{"compound": "α-cristobalite SiO2(101) slab bearing 4.9 single silanols (≡Si-OH) per square nanometer of surface", "system": "band of the antisymmetric N-C stretch of CH3 bonded to N (mixed with the rock of CH3 bonded to N; the lower in wavenumber of 2 such; one mode per cell) at the reacting site after the step O-H* + HfCp(NMe2)3 → O-Hf(C5H5)(NMe2)2* + HNMe2, slab model with a cell area of 1.6 nm²", "method": "rev-vdW-DF2", "remark": "the product may have lower forms", "mean length of the bonds involved in the stretch [Å]": 1.467}